HSE06 predicts that tetragonal Ga2BiAs (P-4m2, No. 115) has a calculated band gap including spin-orbit coupling of 0.00 eV. r2SCAN gives tetragonal HfZrAuIn (P4mm, No. 99) a calculated band gap including spin-orbit coupling of 0.00 eV. r2SCAN+rVV10 predicts that tetragonal EuYb2SbI3 (P4/mmm, No. 123) has a calculated band gap including spin-orbit coupling of 0.00 eV. r2SCAN predicts that rhombohedral Ti2NiRhSb2 (R3m, No. 160) has a calculated band gap including spin-orbit coupling of 0.00 eV. r2SCAN gives tetragonal HfTiPdCu (P4mm, No. 99) a calculated band gap including spin-orbit coupling of 0.00 eV. r2SCAN gives monoclinic Pd8B2Sb (C2/m, No. 12) a calculated band gap including spin-orbit coupling of 0.00 eV. HSE06 gives monoclinic CsAuSb2 (C2/m, No. 12) a calculated band gap including spin-orbit coupling of 0.06 eV. HSE06 predicts that rhombohedral GaSnSe (R-3m, No. 166) has a calculated band gap including spin-orbit coupling of 0.00 eV. r2SCAN predicts that tetragonal IrPd3Pt4 (I4/mmm, No. 139) has a calculated band gap including spin-orbit coupling of 0.00 eV. r2SCAN predicts that tetragonal HfTa2Al2 (P4/mbm, No. 127) has a calculated band gap including spin-orbit coupling of 0.00 eV. r2SCAN gives HfZn3 (Pm-3m) a calculated band gap including spin-orbit coupling of 0.00 eV. r2SCAN predicts that orthorhombic PdSnSe (Pca21, No. 29) has a calculated band gap including spin-orbit coupling of 0.00 eV. r2SCAN gives orthorhombic Hf4AgAuN2 (Amm2, No. 38) a calculated band gap including spin-orbit coupling of 0.00 eV. r2SCAN gives tetragonal Y3RuAu2 (P4/mmm, No. 123) a calculated band gap including spin-orbit coupling of 0.00 eV. HSE06 predicts that Y6TeSe5 (C2/m) has a calculated band gap including spin-orbit coupling of 0.00 eV. r2SCAN gives tetragonal LaMg2PtIn (I4mm, No. 107) a calculated band gap including spin-orbit coupling of 0.00 eV. r2SCAN predicts that WNiRu2 (P4/mmm) has a calculated band gap including spin-orbit coupling of 0.00 eV. HSE06 predicts that monoclinic Tl2SnTeSe (P21/m, No. 11) has a calculated band gap including spin-orbit coupling of 0.00 eV. r2SCAN+rVV10 predicts that UHfS4 (Imma) has a calculated band gap including spin-orbit coupling of 0.00 eV. r2SCAN predicts that orthorhombic Ba5Sr3Au2 (Ibam, No. 72) has a calculated band gap including spin-orbit coupling of 0.00 eV. r2SCAN gives trigonal HfNbSnB (P-3m1, No. 164) a calculated band gap including spin-orbit coupling of 0.00 eV. HSE06 gives tetragonal Y8Sn5Ge (I-4, No. 82) a calculated band gap including spin-orbit coupling of 0.00 eV. HSE06 gives CaSn3Se4 (Cmmm) a calculated band gap including spin-orbit coupling of 0.08 eV. HSE06 predicts that orthorhombic AgGe2TeSe2 (Cmc21, No. 36) has a calculated band gap including spin-orbit coupling of 0.00 eV.